Q: What does RPBE//r²SCAN+rVV10 give for a neutral N atom on As's site in clean GaAs(111)A-2×2 (1.66 nm² cell) (remark: r2SCAN+rVV10 missed its lab check)?
A: The sixth-to-second-layer segregation energy for the fourfold site, negative if favorable is 0.02 eV, the segregation energy from layer 6 to a threefold site in layer 2, negative if favored is -0.16 eV and the ΔE<sub>seg</sub> (L6 → L4), <0 favourable is 0.15 eV.

Q: What does PBEsol give for tetragonal MoSi<sub>2</sub>(110) ∥ Ru(0001) coincidence interface with C on an Si site (1.24 nm² of interface per solute atom, supercell with 7:19 surface cells, rotation angle 4.2°, in-plane strains in Ru of 1.6% and 1.3%) (remark: the same calculation in r2SCAN missed its lab check; an idealized interface, with no sites tried inside the Ru; the conductor would break within itself first)?
A: The change in Griffith work of interfacial separation per solute atom (Rice-Wang, negative if embrittling), solute on the ruthenium fracture surface is -1.07 eV.

Q: What does HSE06+D3(BJ)//r²SCAN+rVV10 give for an isolated Mo atom adsorbed on the basal plane of single-layer 1T-SnS<sub>2</sub> (unreacted on the surface) (remark: the same calculation in r2SCAN+rVV10 missed its lab check)?
A: The energy gain on adsorption of an isolated atom, E(slab) + E(free atom) − E(adatom/slab) is 4.32 eV.

Task: estimate the PBEsol on r²SCAN+rVV10 geometries result for perovskite-phase SrHfO<sub>3</sub> with 2 sodium substituted for strontium and 1 oxygen vacancy for every 8 formula units (most stable configuration found, stress-free, Pm symmetry, pseudocubic setting (a ≤ b ≤ c)) (remark: this method missed its lab check).
Answer: high-frequency dielectric constant along a 4.30, high-frequency dielectric constant along b 4.31 and optical permittivity ε<sub>∞</sub> along c 4.23

Q: What does PBEsol give for an aluminum substitutional neighboring a carbon substitutional in germanium-I (at the measured lattice, charge -1, C3v symmetry, local vibrational mode: the 2nd highest of 4, 2-fold degenerate)?
A: The harmonic wavenumber for a supercell of 64 lattice sites with single-k-point sampling is 522 cm^-1.

Task: estimate the B3LYP-D4/C-PCM result for the transition state in the aqueous oxidation of the Si-H bond of SiH-H on an edge of a ten-atom cage cut from silicon and capped with H, as on a (100) face (a cluster model of silicon) by H2O2 with HCl (3 further explicit waters, etchant at 1 mol/L, its parts already together, one-step oxidation; at this point: Si-O forms, H-O forms, Si-H breaks, O-O breaks and H transfer).
Answer: Si–H distance to the leaving group 1.575 Å, magnitude of the imaginary wavenumber 797 cm^-1, Si···O distance for the bond being formed 2.952 Å and angle of the bond being formed to the leaving-group bond 9 deg

Task: estimate the DD-r²SCAN result for vanadium (V, which isn't a vacancy) on Si's site next to interstitial H in 4H-SiC (P63mc) (on the hexagonal site of Si, net spin 2 μB at charge 0 and 1 μB at charge -1, in a metastable form at charge 0).
Answer: (0/−1) thermodynamic transition level above the valence band edge 2.14 eV and (0/−1) thermodynamic transition level below the conduction band edge 1.36 eV

Task: estimate the RPBE result for Cl diffusion along the coincidence interface of Cu(111) with Al-terminated α-Al2O3(0001) (matched at 13:4 surface cells, rotated by 13.9°, Al2O3 strained by -4.2% and -4.2%) (remark: the same calculation in r2SCAN missed its lab check; an idealized interface; metastable, as the host can rebuild around the defect; the cell's two interfaces act on each other across the thin layer).
Answer: energy penalty for Cl as an interstitial or interstitialcy relative to its most stable state there 0.84 eV

Task: estimate the ωB97M-V//ωB97X-D3(BJ) result for the gas-phase ion-pair formation e⁻ + PdCpH → PdH⁺ + Cp⁻ + e⁻ (remark: not checked against measurements).
Answer: thermodynamic threshold energy at 0 K 8.67 eV

Task: estimate the r²SCAN result for strontium at the hafnium position neighboring tungsten at the hafnium position in baddeleyite-type hafnium(IV) oxide (in the q = 0 charge state) (remark: such values missed their lab check, which had only other elements).
Answer: initial-state Hf 4f core-level binding-energy shift relative to the perfect crystal (single atom 4.5 Å from the defect center, lower value of the 2 inequivalent sites at that distance) -0.09 eV and initial-state Hf 4f core-level binding energy shift relative to the pristine crystal for an atom 4.5 Å from the defect center (higher value of 2 inequivalent site types at that distance) 0.14 eV

Task: estimate the LDA on r²SCAN+rVV10 geometries result for an isolated slab with 6 metal-atom layers built from bulk ferroelectric Pca21 ZrO<sub>2</sub> in the (111) orientation (polar axis c, with 1 × (OH⁻ added on the positive face and H⁺ added on the negative face), doped with 1 Ge for Zr per 46 Å² cell, dopants in the outermost cation layer at the polarization's negative face) (remark: the same calculation in r2SCAN+rVV10 missed its lab check; includes a lasting rearrangement of the host).
Answer: E(Ge at site) − E(Ge at mid-film), negative if favorable -0.484 eV per Ge

Task: estimate the r²SCAN result for GaAlAs2 (P-4m2) with Cd on 6.25% of the Al sites (6.8×10²⁰ cm⁻³) (ordered alloy, periodic array of neutral dopants, at the undoped r2SCAN lattice, no spin-orbit coupling) (remark: not checked against measurements).
Answer: E<sub>F</sub> depth below E<sub>V</sub> (undoped host in the RBA, same hole density p) 0.186 eV and rigid-band DOS at E<sub>F</sub> of the host at the same p-type carrier concentration 5.9e+21 per eV per cm³

Q: What does DD-PBE0 on HSE06 geometries give for Mg on B's site next to interstitial H in BN (F-43m) (charge +1, spin 1/2, about Cs symmetry, nucleus: Mg with 4 N at 1.83 to 1.86 Å, part of the defect, 1.86 Å from the atom with the most spin) (remark: probably depends on the cell's size; the isotropic part lacks core polarization)?
A: The ²⁵Mg Fermi contact term a<sub>iso</sub> is 9.20 MHz and the anisotropic ²⁵Mg hyperfine coupling constant b (A∥ = a + 2b) is -2.89 MHz.

Task: estimate the r²SCAN ΔSCF result for an O atom (neighbours Ga at 1.82 Å (which has 4 O), Ga at 1.90 Å (3 O), Zn at 1.96 Å (4 O); 3.5 Å from the defect) at an O vacancy (charge 0; the missing O was bonded to 3 Ga; nearest metals Ga at 1.5 Å, Ga at 1.9 Å, Ga at 2.1 Å, Zn at 3.2 Å and Zn at 3.6 Å) in amorphous Ga-Zn-O with Ga:Zn = 1:1 (remark: not checked against measurements; a learned potential made the glass; includes a lasting rearrangement of the glass).
Answer: ΔBE(O 1s) relative to the O mean in the defect-free film -0.21 eV

Q: What does PBEsol on HSE06 geometries give for Ga on Sn's site next to Ta on Sn's site in rutile SnO2 (P42/mnm) (charge +1, spin 1/2, about Cs symmetry, nucleus: Sn with 6 O at 2.00 to 2.19 Å, 2.19 Å from the atom with the most spin)?
A: The spin density integrated over the atom's Voronoi cell is -0.005 electrons.

Task: estimate the HSE06 on r²SCAN geometries result for an O atom (bonded to 2 In and 2 Zn at 1.97 to 2.24 Å) in amorphous In-Zn-O with In:Zn = 1:3 (pristine, quenched model 5) (remark: such values missed their lab check; a learned potential made the glass).
Answer: oxygen-17 quadrupolar coupling C_Q 2.49 MHz

Task: estimate the HSE06 result for boron at the silicon position neighboring nitrogen at the oxygen position in zircon-type hafnium(IV) silicate (charge +3, spin 1/2, about C1 symmetry, nucleus: Hf with 8 O at 2.06 to 2.59 Å, 3.37 Å from the atom with the most spin).
Answer: spin density integrated over the atom's Voronoi cell 0.012 electrons, local p-channel spin population (PAW-sphere projection) 0.001 electrons and d-orbital spin population in the atom's PAW sphere 0.008 electrons

Q: What does r²SCAN give for an O atom (bonded to 1 In and 2 Ga; 2.96 Å from the defect) (the higher in shift of 2 such) at an O vacancy (charge +2; the missing O was bonded to 1 In, 2 Ga and 1 Zn; nearest metals In at 2.4 Å, Ga at 2.5 Å, Zn at 2.7 Å, Ga at 2.8 Å and Zn at 3.2 Å) in amorphous In-Ga-Zn oxide (In:Ga:Zn = 1:4:1) (remark: not checked against measurements; a learned potential made the glass; includes a lasting rearrangement of the glass; without the cell's charged background, about 0.2 eV higher per unit of positive charge; with the core hole its sign may differ)?
A: The initial-state O 1s core-level binding energy shift relative to the O average in the defect-free film is 0.05 eV and the initial-state O 1s core-level binding energy shift relative to the same atom in the defect-free structure is 0.13 eV.

Q: What does r²SCAN+rVV10 give for a single yttrium adatom on a bare TiN(100) surface (remark: the program warned about an electronic state)?
A: The closest N separation at the diffusion saddle point (lowest-barrier hop) is 2.28 Å, the z<sub>TS</sub> − z<sub>top</sub>(clean) for the lowest-barrier hop is 2.09 Å, the net Bader charge at the saddle point of the lowest-energy hopping path is 0.75 e and the absolute Hirshfeld spin moment of the adatom at the saddle point of the easiest hop is 0.18 Bohr magnetons.

Q: What does binary-encounter-Bethe (BEB) theory on G0W0 levels//ωB97X-D3(BJ) give for gaseous PHBr2 (name: dibromophosphine) (remark: not checked against measurements)?
A: The electron ionization (EI) cross-section peak energy is 60 eV.

Q: What does r²SCAN + harmonic transition-state theory give for a threefold-coordinated Si atom with one dangling bond and three O neighbours, near the interface between SiO<sub>2</sub> and Si(110) (4.3 Å into the amorphous SiO2 from interface 2, total charge 0, reaction: Si-H + HCl → Si-Cl + H2) (remark: one path at one site in one model; only H's modes are counted; no tunnelling; not checked against measurements)?
A: The reverse H/D kinetic isotope effect at 125 °C is 1.8 and the reverse H/D kinetic isotope effect at 400 °C is 1.9.

Task: estimate the HSE06 on r²SCAN geometries result for an O atom (bonded to 3 In at 2.08 to 2.12 Å) in amorphous InGaZnO_x (In/Ga/Zn molar ratio 4/1/1) (pristine, quenched model 7) (remark: such values missed their lab check; a learned potential made the glass).
Answer: oxygen-17 quadrupolar coupling C_Q 5.93 MHz

Q: What does HSE06 give for nitrogen at the oxygen position neighboring copper in an interstitial position in α-aluminum(III) oxide (R-3c) (charge -1, spin 1/2, about C1 symmetry, nucleus: Cu with 1 N at 1.93 Å, 3 O at 2.01 to 2.29 Å and 2 Al at 2.12 to 2.25 Å, part of the defect, 2.12 Å from the atom with the most spin) (remark: transition-metal guests' couplings missed their lab check; this charge is never the stable one)?
A: The ⁶³Cu isotropic hyperfine constant is 2569 MHz and the axial hyperfine parameter b of copper-63 (A∥ = a<sub>iso</sub> + 2b) is 72.5 MHz.

Task: estimate the LAK ΔSCF on r²SCAN geometries result for a metal with a share of the trapped electrons at an O vacancy holding one H (charge -1; with two electrons trapped on metals) in amorphous In-Zn-O with In:Zn = 1:5 (remark: not checked against measurements; a learned potential made the glass; without the cell's charged background, about 0.2 eV higher per unit of positive charge; most sites may ionize in a larger cell; some sites include a lasting rearrangement of the glass; most sites are probably less stable than at charge +1).
Answer: ΔE<sub>B</sub>(In 3d) relative to the In average in the defect-free film (mean of 10 sites where the atom is In) -0.55 eV, minimum In 3d core-level binding-energy shift over 10 In sites (relative to the In mean in the defect-free film) -0.78 eV, highest In 3d core-level shift among 10 In sites, relative to the mean In 3d binding energy of the defect-free film -0.32 eV, ΔE<sub>B</sub>(Zn 2p) relative to the Zn average in the defect-free film (mean of 22 sites where the atom is Zn) 0.10 eV, minimum Zn 2p core-level binding-energy shift over 22 Zn sites (relative to the Zn mean in the defect-free film) -0.48 eV and highest Zn 2p core-level shift among 22 Zn sites, relative to the mean Zn 2p binding energy of the defect-free film 0.71 eV